r²SCAN gives a neutral missing N atom (v_{N}) in Nb5ZrN6 in R32 (periodic cell with 48 atoms) a density of states N(E) averaged over approximately E_F ± 0.4 eV of 0.301 states/eV per atom.